Simulation summary

* CsRb3MgCr3Cl12 (space group R-3): HSE06 computed bandgap energy 2.09 eV